Computed values

crystal; space group; theory; result
Ca3ZnO4; Amm2; DFT-PBEsol; "frequency of the lowest Γ-point optical mode (negative values denote imaginary frequencies) 57.82 cm^-1; energy at which optical absorption first reaches 10 per micrometre 3.522 eV; reflectance at 589 nm 11.64 %; n(589 nm) 2.036; imaginary part of the refractive index at 589 nm 0.000; n(193 nm) 2.152"
SrAu2BiF8; P-1, #2; SevenNet-l3i5 (machine-learned potential); frequency of the lowest Γ-point optical mode (negative values denote imaginary frequencies) 27.11 cm^-1
WMo8; I4/mmm; PET-OMat-S (machine-learned potential); frequency of the lowest Γ-point optical mode (negative values denote imaginary frequencies) 118.2 cm^-1
LaPd2P; Cmmm, #65; MACE-MPA-0 (machine-learned potential); frequency of the lowest Γ-point optical mode (negative values denote imaginary frequencies) 54.01 cm^-1